Relaxed structures from a DFT study of the gas-phase abstraction Rh(MeCp)(chd) + H → Rh(cyclo[CH2CHCHCHCHCH])(MeCp) + H2; chd: 1,3-cyclohexadiene

They can include metastable forms and fragments. Learned potentials proposed many of the starting structures.

The reactants' complex (12 C, 16 H and 1 Rh atoms, doublet), relaxed in ωB97X-D3(BJ):
29
pbc="F F F"
Rh 0.124 -0.495 0.485
C 1.564 2.427 1.584
H 2.217 2.854 2.364
H 2.037 2.628 0.611
H 0.605 2.964 1.617
C 1.368 0.954 1.799
C 2.226 -0.089 1.319
H 3.103 0.055 0.687
C 1.725 -1.335 1.779
H 2.162 -2.314 1.59
C 0.543 -1.071 2.56
H -0.05 -1.812 3.094
C 0.356 0.344 2.595
H -0.445 0.872 3.113
C -0.299 0.838 -1.091
H 0.313 1.734 -0.953
C -1.766 0.995 -1.069
H -2.177 1.917 -0.646
C -2.592 0.032 -1.519
H -3.676 0.175 -1.447
C -2.09 -1.277 -2.072
H -2.731 -1.604 -2.907
H -2.2 -2.044 -1.284
C -0.627 -1.211 -2.527
H -0.209 -2.227 -2.598
H -0.586 -0.781 -3.546
C 0.25 -0.334 -1.653
H 1.308 -0.317 -1.935
H -0.455 -1.877 0.052
